DFT results

RbAlS₃ [#9] was studied in HSE06, where its net spin moment equals 0.0 μ_B/atom.